Simulation summary

## CsSrH$_3$ in #221
DFT (PBEsol) results
volume per atom: 22.1 Å3/atom

## Hg$_2$Mg$_3$S$_4$Se in #160
SCAN+rVV10 results
hole conductivity effective mass (directional harmonic mean): 0.321 m0